## bare Ru(0001) vs. methylated amorphous SiO₂ standing in for SiOCH, σ(Si-CH₃) = 2.8 nm⁻², σ(OH) = 1.4 nm⁻², initial uptake of bis(ethylcyclopentadienyl)ruthenium after the inhibitor benzotriazole (100 Pa; a layer with a one-molecule gap in each cell wherever it stays), precursor gas at 10 Pa
transition-state theory on optB88-vdW//r²SCAN+rVV10 (no better than guessing on published processes) results
remark: r2SCAN+rVV10 missed its lab check on sticking probabilities; first steps on ideal surfaces, not a film's selectivity; one patch of a glass that a learned potential made; the limits are for a further step that takes 1 s or no time; the slab may have a lower form; this approach missed its lab check on selectivity; uptake on Ru(0001) may be too high; uptake on SiOCH may be too high
lower limit of log10 of the uptake-rate ratio Ru(0001)/SiOCH at 150 °C: 14.4
upper bound for the uptake rate on Ru(0001) relative to that on SiOCH, as log10, at 150 °C: 18.1